DFT results

* CuAl5Se8 [F-43m], lattice fixed to that of CuCr5Se8: r²SCAN calculated minimum direct band gap 1.275 eV
* ScGaAl2N4 [Cmmm], under 6 GPa pressure: HSE06 calculated minimum direct band gap 3.599 eV
* β-GaS, under 4 GPa pressure: vdW-DF2 calculated minimum direct band gap 1.617 eV; vs expt.: GaS (hexagonal, P63/mmc) at ambient pressure: smallest direct gap 3.05 eV
* ZnAl2Se4 [R-3m], (0001) biaxial strain, ε = +2%: DD-r²SCANH calculated minimum direct band gap 2.489 eV; vs expt.: unstrained ZnAl2Se4 (I-4): band gap 3.5 eV (single crystal, 298 K)
* Cu2GaAlS4 [I-4], +3% strain along the [110] axis, no transverse cell relaxation: HSE06 calculated minimum direct band gap 2.503 eV, hole effective mass (harmonic mean over directions) 0.678 mₑ, total energy per atom referenced to zero strain 6.597 meV per atom, uniaxial stress (tension positive) 3.960 GPa
* Be3PbS4 [P-43m]: PBEsol calculated minimum direct band gap 1.453 eV
* In3GaSe3S [R3m], [11-20], [0001] shear strain component = +3.6%: LDA calculated minimum direct band gap 0.329 eV
* Y2ScInO6 [R-3]: LDA+U calculated minimum direct band gap 4.300 eV
* SiSn [I-4], -0.8% biaxial strain in the (001) plane: HSE06 calculated minimum direct band gap 1.520 eV, total energy per atom referenced to zero strain 1.245 meV per atom, direction-averaged in-plane stress σip (positive for tension) -0.958 GPa
* C10H6F6N2O2 [P-1], under 6 GPa pressure: LDA calculated minimum direct band gap 2.873 eV
* C9H6FeO8 [P-1], at 0.5 GPa: r²SCAN0 calculated minimum direct band gap 4.698 eV
* C20H8S2 [P2_1/c], under 2 GPa pressure: HSE06+D3 calculated minimum direct band gap 2.498 eV
* CH3SiNO [Pnma], lattice fixed to that of CH3GeNO: HSE06+D3(BJ) calculated minimum direct band gap 7.172 eV, hole effective mass (harmonic mean over directions) 2.818 mₑ
* C6H3F3 [C2/c]: HSE06+D3 calculated minimum direct band gap 5.774 eV
* Sr3Al3Si2SbO14 [P321]: PBEsol calculated minimum direct band gap 4.131 eV
* CdBr2, sheet, +2% uniaxial strain in its plane, at right angles to a shortest lattice vector, other dimensions held: LDA calculated minimum direct band gap 3.263 eV